Computed values

formula; space group; method; result
Fr2NiMnF6; R3m; r2SCAN+U; "mean Bader charge on francium atoms 0.94 e; mean Bader charge on nickel atoms 1.45 e; mean Bader charge on manganese atoms 1.64 e; mean Bader charge on fluorine atoms -0.83 e"
rhombohedral Y2O3; R-3c; r²SCAN; "mean Bader charge on yttrium atoms 2.21 e; mean Bader charge on oxygen atoms -1.47 e"
Ca2Rh4ZnSb3; P-4m2; r²SCAN; "mean Bader charge on calcium atoms 1.44 e; mean Bader charge on rhodium atoms -0.82 e; mean Bader charge on zinc atoms 0.28 e; mean Bader charge on antimony atoms 0.04 e"
orthorhombic Ho2SrS4; Pnma; r²SCAN; "mean Bader charge on strontium atoms 1.56 e; mean Bader charge on holmium atoms 1.98 e; mean Bader charge on sulfur atoms -1.38 e"
monoclinic Li3WP2O8; C2/m; r2SCAN+U; "mean Bader charge on lithium atoms 0.91 e; mean Bader charge on tungsten atoms 2.12 e; mean Bader charge on phosphorus atoms 3.87 e; mean Bader charge on oxygen atoms -1.57 e"
Sr4Ru6O18Cl; I23; r²SCAN; "mean Bader charge on strontium atoms 1.68 e; mean Bader charge on ruthenium atoms 2.07 e; mean Bader charge on chlorine atoms -0.80 e; mean Bader charge on oxygen atoms -1.02 e"
Pt2ZrGa; P63/mmc; r²SCAN; "mean Bader charge on platinum atoms -1.26 e; mean Bader charge on zirconium atoms 1.91 e; mean Bader charge on gallium atoms 0.60 e"
PdAs2; Pnnm; r²SCAN; "mean Bader charge on palladium atoms -0.12 e; mean Bader charge on arsenic atoms 0.06 e"